Simulation summary

Compound; Space group; Case; Functional; WF [eV]
(10-12) Sc4TaN5 surface; P63/mmc; -; r²SCAN; 3.36
(211) OsAl surface; Pm-3m; -; r²SCAN; 4.99
(211) B2 iron monosilicide surface; -; ISPIN = 1; r²SCAN; 4.85
(105) CaTh4As5 surface; Immm; -; r²SCAN; 3.04